DFT results

Q: What does r2SCAN give for cesium tungsten hydride (Cs3WH7) (Fmm2)?
A: The energy offset ΔE to the next same-spin valence band is 0.00 eV.

Task: estimate the r2SCAN result for calcium magnesium nitride (Ca7Mg2N6) (C2/m).
Answer: bulk modulus K 81 GPa